At the PBEsol level, Zn substituting for Si (14-fold site) in TiNbSi4 (F222) (4.17% Zn) shows a DOS near EF (about ±0.4 eV) of 0.282 states/eV per atom.
At the PBEsol level, a neutral Zn antisite on the Sn site (Zn_Sn) in zinc tin nitride (P-6m2) (32-site supercell) (remark: doubtful) shows a DOS near EF (about ±0.4 eV) of 0.283 states/eV per atom.
At the PBE level, the neutral H vacancy (V_H) in fluorite-type niobium dihydride (Fm-3m) (48-site supercell) shows a DOS near EF (about ±0.4 eV) of 0.355 states/eV per atom.
At the PBEsol level, bcc molybdenum shows a DOS near EF (about ±0.4 eV) of 0.648 states/eV per atom.